{"formula": "Ba-Rh compound Ba3Rh", "sg": "#63", "case": "(110) surface plane, 12.2 Å thick film", "xc": "AM05", "remark": "doubtful: it includes the strain energy of another functional's geometry", "specific surface energy [J m-2]": 0.7}
{"formula": "Li2EuGeS4", "sg": "I-42m", "case": "(100) surface, 6.5 Å film", "xc": "DFT-PBEsol", "magnetization M [μB/atom]": 0.9}
{"formula": "Ge4Sn4Se3STe4", "sg": "#6", "xc": "DFT-HSE06", "remark": "doubtful: it includes the strain energy of another functional's geometry", "energy of mixing ΔE_mix (reference states: GeSnSTe and GeSnSeTe, both in space group R3m) [meV atom⁻¹]": -0.281}
{"formula": "barium tantalum oxide (BaTa2O6)", "sg": "#162", "xc": "DFT-r2SCAN", "cell volume per atom [A^3/atom]": 16}